DFT results

At the HSE06 on r2SCAN geometries level, an O atom (bonded to 2 In and 1 Ga; 2.01 Å from the defect) at interstitial H (charge +1; as a hydroxyl; nearest metals Ga at 2.4 Å, Zn at 2.4 Å, In at 3.1 Å, Ga at 3.3 Å and Ga at 3.3 Å) in low-density a-InGaZnO4 (ρ = 5.24 g/cm³) (remark: such values missed their lab check; a learned potential made the glass) shows a ¹⁷O C_Q of 4.41 MHz.